Computed values

## VMo3Ge4Si4 [Imm2]
SevenNet-0 (machine-learned potential) results
remark: without LO-TO splitting
highest Γ-point phonon frequency: 295 cm-1

## tantalum disulfide, two-dimensional structure, -2.4% biaxial strain in its plane
DFT (PBE) results
remark: without LO-TO splitting
highest Γ-point phonon frequency: 394 cm-1

## monoclinic As2GaN3 [#6]
PET-MAD-S 1.6 (machine-learned potential) results
remark: without LO-TO splitting
highest Γ-point phonon frequency: 871 cm-1

## tetragonal Ga2AlAs2Sb [#119], +1% biaxial strain in the (001) plane
PET-MAD-S 1.6 (machine-learned potential) results
remark: without LO-TO splitting
highest Γ-point phonon frequency: 355 cm-1

## α-magnesium hydride [#136]
r2SCAN meta-GGA results
remark: without LO-TO splitting
highest Γ-point phonon frequency: 1517 cm-1

## trigonal Al3As2Sb [#156], +1.5% uniaxial strain along [0001]
DFT (PBEsol) results
remark: without LO-TO splitting
highest Γ-point phonon frequency: 361 cm-1

## Mg3ZnO4 [Pm-3m], at 20 GPa
r2SCAN meta-GGA results
remark: without LO-TO splitting
highest Γ-point phonon frequency: 608 cm-1

## hexagonal ordered Ge0.75Si0.25 [#187]
PET-OMat-S (machine-learned potential) results
remark: without LO-TO splitting
highest Γ-point phonon frequency: 439 cm-1

## rhombohedral ordered CdSe0.5Te0.5 [#166]
DFT (PBEsol) results
remark: without LO-TO splitting
highest Γ-point phonon frequency: 136 cm-1

## defect chalcopyrite zinc aluminum selenide, -3% uniaxial strain along [001], other dimensions held
r2SCAN meta-GGA results
remark: without LO-TO splitting
highest Γ-point phonon frequency: 382 cm-1

## MnCoNi6 [Pmm2]
MACE-MPA-0 (machine-learned potential) results
remark: without LO-TO splitting
highest Γ-point phonon frequency: 269 cm-1

## potarite (PdHg), +4.5% biaxial strain in the (001) plane
DFT (PBE) results
remark: without LO-TO splitting
highest Γ-point phonon frequency: 141 cm-1

## rhombohedral SnZnTeSe [#160]
SevenNet-0 (machine-learned potential) results
remark: without LO-TO splitting
highest Γ-point phonon frequency: 191 cm-1

## cubic vanadium dihydride [#225], on the lattice of TiH2
DFT (PBE) results
remark: without LO-TO splitting
highest Γ-point phonon frequency: 1147 cm-1

## rhombohedral ZrGe2N4 [#160]
PET-MAD-S 1.6 (machine-learned potential) results
remark: without LO-TO splitting
highest Γ-point phonon frequency: 896 cm-1

## MoSSe, two-dimensional structure, +3% biaxial strain in its plane
GFN1-xTB (tight binding) results
remark: without LO-TO splitting
highest Γ-point phonon frequency: 362 cm-1

## RbBe2BO3F2 [R32]
DFT (PBEsol) results
remark: without LO-TO splitting
highest Γ-point phonon frequency: 1291 cm-1

## Ca2In2O5 [Ima2]
DFT (PBE) results
remark: without LO-TO splitting
highest Γ-point phonon frequency: 626 cm-1

## Ti6BSn2 [P-62m]
PET-OMat-S (machine-learned potential) results
remark: without LO-TO splitting
highest Γ-point phonon frequency: 546 cm-1

## tetragonal CeBa2NbO6 [#123]
SevenNet-l3i5 (machine-learned potential) results
remark: without LO-TO splitting
highest Γ-point phonon frequency: 587 cm-1

## TaIr2WO8 [Cmm2]
PET-OMAD-S (machine-learned potential) results
remark: doubtful: it relaxed to a cell whose proportions differ from the given one's by over 8%; without LO-TO splitting
highest Γ-point phonon frequency: 845 cm-1

## monoclinic IrAgCdSn [#4]
PET-OMAD-S (machine-learned potential) results
remark: without LO-TO splitting
highest Γ-point phonon frequency: 237 cm-1

## hexagonal WC [P-6m2], -1.5% biaxial strain in the (0001) plane
DFT (PBE) results
remark: without LO-TO splitting
highest Γ-point phonon frequency: 621 cm-1

## HfVN2 [P-6m2], -1.2% biaxial strain in the (0001) plane
PET-OMat-S (machine-learned potential) results
remark: without LO-TO splitting
highest Γ-point phonon frequency: 666 cm-1